{"compound": "the aqueous oxidation of the In-Sb bond of In(OH)2(H2O)-SbH2 (a cluster model of InSb) by Br2", "system": "3 further explicit waters, etchant at 1 mol/L, multistep oxidation", "method": "LC-ωPBE-D3(BJ)/SMD//B3LYP-D4", "remark": "this method missed its lab check; the change with temperature is unreliable; the metal has fewer neighbors than in many solids, so may react far more easily than its film; the metal may hold too few waters; ωB97M-V's barriers on metals are below measured ones", "log10 of the Eyring rate constant per bond (s⁻¹) at 80 °C and 1 M etchant": 8.2}
{"compound": "the aqueous cleavage of the Si-O bond of Si(NH2)(OH)2-OSiH3 (a cluster model of silicon oxynitride) by HF2⁻ with NH4⁺", "system": "3 further explicit waters, etchant at 1 mol/L, its parts already together, associative path", "method": "r2SCAN-D4/SMD//B3LYP-D4", "remark": "this method missed its lab check; the change with temperature is unreliable; probably overstates the barrier, as another protonated group would leave first; a lower path may exist", "log10 of the Eyring rate constant per bond (s⁻¹) at 80 °C and 1 M preassociated etchant": 4.7}
{"compound": "aqueous-phase scission of the zinc–sulfur bond in Zn(OH)(H₂O)₂-SH (a molecular model for ZnS) by H₃PO₄", "system": "plus 3 explicit H2O, etchant conc. 1 M, route beginning with attachment of the incoming group to the metal", "method": "LC-ωPBE-D3(BJ)/SMD//B3LYP-D4", "remark": "this method missed its lab check; the change with temperature is unreliable; the metal has fewer neighbors than in many solids, so may react far more easily than its film; the metal may hold too few waters; ωB97M-V's barriers on metals are below measured ones", "log10 of the Eyring rate constant per bond (s⁻¹) at 80 °C and 1 M etchant": 4.1, "log10 of the Eyring rate constant per bond (s⁻¹) at 160 °C and 1 M etchant": 5.7}
{"compound": "water attack that cleaves the Ti–N bond of the oxidized titanium nitride surface model TiF₃-NH₂ in an aqueous medium", "system": "3 extra explicit H2O, pure water, hydrolysis reaction", "method": "LC-ωPBE-D3(BJ)/SMD//B3LYP-D4", "remark": "this method missed its lab check; the change with temperature is unreliable; the metal has fewer neighbors than in many solids, so may react far more easily than its film; the metal may hold too few waters; ωB97M-V's barriers on metals are below measured ones", "log₁₀(k_TST/s⁻¹) per bond (pure H₂O, 80 °C)": 5.4, "log₁₀(k_TST/s⁻¹) per bond (pure H₂O, 160 °C)": 6.7}
{"compound": "reaction in which Br₂ in water oxidizes the germanium–silicon bond of the SiGe model cluster GeH₂(SiH₃)-SiH₃", "system": "microsolvated by 3 additional waters, 1 mol/L etchant, concerted oxidation", "method": "PBE0-D3(BJ)/SMD//B3LYP-D4", "remark": "this method missed its lab check; the change with temperature is unreliable; ωB97M-V's barriers for Ge and SiGe are far above those from measured etch rates", "log10 of the Eyring rate constant per bond (s⁻¹) at 80 °C and 1 M etchant": -0.6}
{"compound": "the aqueous cleavage of the In-N bond of In(NH2)2(NH3)-NHIn(NH2)2(NH3) (a cluster model of InN) by water", "system": "3 further explicit waters, in pure water, hydrolysis", "method": "PBE0-D3(BJ)/SMD//B3LYP-D4", "remark": "this method missed its lab check; the change with temperature is unreliable; the metal has fewer neighbors than in many solids, so may react far more easily than its film; the metal may hold too few waters; ωB97M-V's barriers on metals are below measured ones; forms with a further bridge, which can be much lower, were left out", "log₁₀(k_TST/s⁻¹) per bond (pure H₂O, 80 °C)": 6.8, "log₁₀(k_TST/s⁻¹) per bond (pure H₂O, 160 °C)": 7.9}
{"compound": "the aqueous cleavage of the Ti-N bond of Ti(NH2)3-NHTi(NH2)3 (a cluster model of a nitrogen-rich nitride of Ti) by H3PO4", "system": "3 further explicit waters, etchant at 1 mol/L, a path on which the metal first binds the new group", "method": "ωB97M-V/SMD//B3LYP-D4", "remark": "this method missed its lab check; the metal has fewer neighbors than in many solids, so may react far more easily than its film; the metal may hold too few waters; ωB97M-V's barriers on metals are below measured ones; forms with a further bridge, which can be much lower, were left out", "log10 of the Eyring rate constant per bond (s⁻¹) at 25 °C and 1 M etchant": 2.9}
{"compound": "the aqueous cleavage of the Ge-Si bond of GeH(OH)2-SiH3 (a cluster model of SiGe) by acid hydrolysis with H3O⁺", "system": "3 further explicit waters, etchant at 1 mol/L, dissociative path", "method": "PBE0-D3(BJ)/SMD//B3LYP-D4", "remark": "this method missed its lab check; the change with temperature is unreliable; probably too high, as the hydronium must stay beside the bond; ωB97M-V's barriers for Ge and SiGe are far above those from measured etch rates", "log10 of the Eyring rate constant per bond (s⁻¹) at 80 °C and 1 M etchant": -18.0, "log10 of the Eyring rate constant per bond (s⁻¹) at 160 °C and 1 M etchant": -14.1}
{"compound": "Sc(OH)₂(H₂O)-OSi(OH)₃ (cluster model of scandium silicate) undergoing acid hydrolysis of its Sc-O bond by H₃O⁺ in water", "system": "explicit solvation by 3 extra waters, 1 molar etchant, hydrolytic mechanism", "method": "ωB97M-V/C-PCM//B3LYP-D4", "remark": "this method missed its lab check; the change with temperature is unreliable; the metal has fewer neighbors than in many solids, so may react far more easily than its film; the metal may hold too few waters; ωB97M-V's barriers on metals are below measured ones; forms with a further bridge, which can be much lower, were left out", "log10 of the Eyring rate constant per bond (s⁻¹) at 80 °C and 1 M etchant": 3.1, "log10 of the Eyring rate constant per bond (s⁻¹) at 160 °C and 1 M etchant": 4.7}
{"compound": "the aqueous cleavage of the W-N bond of WO2(OH)-NHWO2OH (a cluster model of the oxidised surface of a nitride of W) by HF with H3O⁺", "system": "3 further explicit waters, etchant at 1 mol/L, its parts already together, a path on which the metal first binds the new group", "method": "PBE0-D3(BJ)/SMD//B3LYP-D4", "remark": "this method missed its lab check; the change with temperature is unreliable; the metal has fewer neighbors than in many solids, so may react far more easily than its film; the metal may hold too few waters; ωB97M-V's barriers on metals are below measured ones; forms with a further bridge, which can be much lower, were left out", "log10 of the Eyring rate constant per bond (s⁻¹) at 80 °C and 1 M preassociated etchant": 8.7}
{"compound": "the aqueous cleavage of the Ge-Si bond of Ge(OH)-Si at a corner of a ten-atom cage cut from silicon and capped with H, as on a (111) face, with Si elsewhere (a cluster model of SiGe) by HF", "system": "3 further explicit waters, etchant at 1 mol/L, direct path with no adduct", "method": "r2SCAN-D4/SMD//B3LYP-D4", "remark": "this method missed its lab check; the change with temperature is unreliable; ωB97M-V's barriers for Ge and SiGe are far above those from measured etch rates", "log10 of the Eyring rate constant per bond (s⁻¹) at 80 °C and 1 M etchant": -10.3}
{"compound": "aqueous Si-O scission with OH⁻ as the etching species (Si(OH)₂F-OSiH₃ cluster for SiO₂)", "system": "associative pathway, 6 additional explicit waters, etchant concentration 1 mol/L", "method": "LC-ωPBE-D3(BJ)/SMD//B3LYP-D4", "remark": "this method missed its lab check; the change with temperature is unreliable", "log10 of the Eyring rate constant per bond (s⁻¹) at 80 °C and 1 M etchant": 4.1}
{"compound": "cleavage of the Si–Si bond in the Si cluster model SiF₃-SiH(SiH₃)₂ by aqueous OH⁻", "system": "associative pathway, 3 additional explicit waters, etchant concentration 1 mol/L", "method": "ωB97M-V/C-PCM//B3LYP-D4", "remark": "this method missed its lab check; the change with temperature is unreliable", "log10 of the Eyring rate constant per bond (s⁻¹) at 80 °C and 1 M etchant": 4.6}
{"compound": "rupture of the silicon–carbon bond of the low-k organosilicate model compound Si(OH)₃-CH₃ by HF in an aqueous medium", "system": "associative pathway, 4 additional explicit waters, etchant concentration 1 mol/L", "method": "ωB97M-V/C-PCM//B3LYP-D4", "remark": "this method missed its lab check; the change with temperature is unreliable", "log10 of the Eyring rate constant per bond (s⁻¹) at 80 °C and 1 M etchant": -14.2}
{"compound": "aqueous-phase Si–Si bond scission by water (aided by H₃PO₄) in the SiH(SiH₃)F-SiH₃ cluster model of Si", "system": "associative pathway, 3 additional explicit waters, etchant concentration 1 mol/L", "method": "ωB97M-V/C-PCM//B3LYP-D4", "remark": "this method missed its lab check; the change with temperature is unreliable", "log10 of the Eyring rate constant per bond (s⁻¹) at 80 °C and 1 M etchant": -6.2, "log10 of the Eyring rate constant per bond (s⁻¹) at 160 °C and 1 M etchant": -4.5}
{"compound": "aqueous-phase oxidation of SiHF-Si at its Si-Si bond (edge site, H-passivated Si10 cluster, (100) model) by H₂O₂ with F⁻", "system": "3 additional explicit water molecules, 1 M preassociated etchant, stepwise oxidation", "method": "ωB97M-V/C-PCM//B3LYP-D4", "remark": "this method missed its lab check; the change with temperature is unreliable; B3LYP-D4 and ωB97M-V disagree, so the saddle may be misplaced", "log10 of the Eyring rate constant per bond (s⁻¹) at 80 °C and 1 M preassociated etchant": 2.8}